DFT results

crystal & symmetry & case & method & remark & result \\
\hline
α-cristobalite SiO2(101) with 4.9 single silanols per nm² & - & Si atom (bonded to 2 Cl, and to O of the surface) of intact adsorbed SiCl2, coverage 0.61 per nm² & r²SCAN ΔSCF on r²SCAN+rVV10 geometries & not checked against measurements; at best metastable, as a reacted form is lower & Si 2p3/2 chemical shift referenced to the silicon atom bonded to 2 Cl in the free SiCl$_{2}$ molecule -1.41 eV; Si 2p3/2 BE shift, initial-state part (reference: Si bonded to 2 Cl in gas-phase SiCl$_{2}$) -0.57 eV; final-state component ΔE$_{final}$ of the Si 2p3/2 shift from Si bonded to 2 Cl in SiCl$_{2}$ gas -0.84 eV \\
aqueous cleavage of the Si-H bond of SiH(SiH3)2-H (a cluster model of silicon) by water (helped by ethylenediamine) & - & associative pathway, 3 additional explicit waters, etchant concentration 1 mol/L & ωB97M-V/SMD//B3LYP-D4 & this method missed its lab check; the change with temperature is unreliable & maximum Gibbs energy rise from the reactants or any minimum to a later transition state at 80 °C 94.7 kJ/mol; log10 of the per-bond transition state theory rate in s⁻¹ at 80 °C in 1 M etchant -1.1 \\
HfZrO4 & Pc & C on O's site next to interstitial H, polar orthorhombic phase, Hf and Zr in alternate (001) planes, charge +3, on the O site with 2 Zr at 2.04 to 2.16 Å and 1 Hf at 2.13 Å, atom: Zr with 6 O at 2.01 to 2.28 Å, 1 H at 2.42 Å and 1 C at 2.54 Å, 2.3 Å from the defect & PBEsol ΔSCF on r²SCAN geometries & such values missed their lab check, which had only other elements & Zr 3d binding energy shift with respect to the pristine bulk 0.82 eV \\
the aqueous cleavage of the Si-O bond of Si(C2H5)(OH)2-OSiH3 (a cluster model of a low-k film or a silane's monolayer) by acid hydrolysis with H3O⁺ & - & 3 further explicit waters, etchant at 1 mol/L, associative path & ωB97M-V/SMD//B3LYP-D4 & this method missed its lab check; probably too high, as the hydronium must stay beside the bond & gas-phase electronic contribution to ΔG‡ at 25 °C -9.2 kJ/mol; implicit solvation term in ΔG‡ (25 °C) 35.2 kJ/mol; ΔZPVE term in ΔG‡ (25 °C) 5.6 kJ/mol; ΔH‡_thermal (25 °C, excl. ZPE) -4.9 kJ/mol; activation entropy term −TΔS‡ at 25 °C 64.3 kJ/mol \\
an adlayer of atomic Br on Si/Ti-terminated C54-TiSi2(131) (axes a < b < c) & - & 1.11 nm² cell & rev-vdW-DF2 & not checked against measurements; the surface itself rearranges & average formation energy per adsorbate with respect to Br$_{2}$ gas, 10.9 adsorbates/nm² -1.37 eV \\
Pca2_1 HfO$_{2}$ (001) slab in vacuum (4 cation layers) & - & c as the polar axis, uptake of 2 H$_{2}$O per surface in a 26 Å² cell & r²SCAN on r²SCAN+rVV10 geometries & not checked against measurements; includes the effect of the field from its faces' net charge; it may have no barrier to the lower form; only metastable & surface excess energy per unit area relative to the parent crystal and gaseous H$_{2}$O at 0 K, averaged over both sides 0.011 J m⁻²; ΔE vs. bulk m-phase (P21/c) and free H$_{2}$O at 0 K 66.3 meV per cation \\
gas-phase dissociative ionization e⁻ + Si(CH2Ph)(OMe)3 → Si(CH2Ph)(OMe)2⁺ + OCH3 + 2 e⁻ & - & - & PBE0-D3(BJ)//ωB97X-D3(BJ) & not checked against measurements & 0 K thermochemical limit for the reaction 10.80 eV \\
gaseous V(OMe)4 & - & name: tetramethoxovanadium & binary-encounter-Bethe (BEB) theory on Hartree-Fock orbitals with an ωB97M-V threshold & not checked against measurements; Hartree-Fock's electronic state may differ from DFT's & total electron-impact ionization cross section Q$_{ion}$(50 eV) 18.0 Å²; total electron-impact ionization cross section Q$_{ion}$(70 eV) 19.9 Å²; total electron-impact ionization cross section Q$_{ion}$(100 eV) 20.1 Å²; total electron-impact ionization cross section Q$_{ion}$(200 eV) 16.9 Å²; total electron-impact ionization cross section Q$_{ion}$(500 eV) 10.4 Å²; total electron-impact ionization cross section Q$_{ion}$(1000 eV) 6.39 Å² \\
reaction MoCp(CO)(NO)* → MoCp(CO)* + NO* on Mo(321) & - & - & rev-vdW-DF2 & the barrier may be far too high, as the path may not begin at the reactant's lowest pose & r(Mo···N) of the scissile bond in the transition structure 2.71 Å; magnitude of the TS imaginary frequency with the slab atoms held fixed 108 cm-1; net charge on the adsorbate at the saddle point (Bader partitioning) -2.07 e; ZPE(TS) − ZPE(reactant state) -0.02 eV \\
single H atom trapped in an O vacancy in low-density amorphous InGaZnO$_{4}$ (4.75 g cm⁻³) & - & charge -1, H coordinated by Ga at 1.60 Å and In at 2.23 Å, nearest-neighbour O of H at 2.79 Å & DFT (r2SCAN) & a learned potential made the glass; this method's wavenumbers just missed their lab check & ω$_{max}$ of H (harmonic) 1712 cm-1; net charge on H by Bader partitioning -0.44 e \\
TiSi & Pnma & interstitial C, another low site, C next to 4 Ti and 2 Si, 1.78 Å from the nearest ideal Ti site & PBEsol on rescaled r²SCAN geometries & not checked against measurements & ΔE without ZPE vs. the lowest-energy r2SCAN site (C next to 2 Si and 4 Ti) -0.01 eV \\
gas-phase dissociation tBuCOOH → CH3C(CH2)(CH3)C(O)OH + H & - & parent molecule: pivalic acid & PBE0-D3(BJ)//ωB97X-D3(BJ) & not checked against measurements & BDE at 0 K 4.18 eV \\
an extra O atom in amorphous Ta50N32O18 & - & in one cell, at the most stable site, with nearby atoms Ta 2.04, Ta 2.14, Ta 2.15, Ta 2.28 Å away, without zero-point energy & PBEsol on rescaled r²SCAN geometries & not checked against measurements; a learned potential made the glass & energy of solution per solute atom at the most favorable site with respect to gas-phase triplet O$_{2}$ -4.45 eV \\
(0001)-oriented titanium with a clean surface & - & etch step CF4(g) → CF3 (on 3 Ti) + F (on 3 Ti) (CF4 breaking its C-F bond), 1.19 nm² supercell & r²SCAN+rVV10 & r2SCAN+rVV10's magnetism here may be an artefact & ZPE(TS) − ZPE(adsorbed state) -0.06 eV; change in zero-point energy from the separated reactants to the transition state -0.06 eV; ZPVE correction to the adsorption energy before reaction 0.01 eV; difference in zero-point vibrational energy between the product and the separated reactants -0.09 eV \\
Mg on In's site with added H near the interface of amorphous HfO2 on amorphous In2O3 & - & 3.0 Å into the amorphous In2O3 from interface 1 & DFT (r2SCAN) & one site in one model; shallow levels aren't counted; its depth differs with its charge & energetically favored charge state with the Fermi level at the top of the valence band of amorphous In$_{2}$O$_{3}$ 2 e; equilibrium charge state at E$_{F}$ = E$_{C}$ in a-In$_{2}$O$_{3}$ 0.00 e \\
L12 Al$_{3}$Lu & #221 & r2SCAN-optimized geometry & DFT (PBEsol) & - & Sharvin conductance per unit area through the (001) plane 0.603 ×10¹⁵ S/m²; Sharvin conductance per unit area through the (110) plane 0.600 ×10¹⁵ S/m²; Sharvin conductance per unit area through the (111) plane 0.577 ×10¹⁵ S/m² \\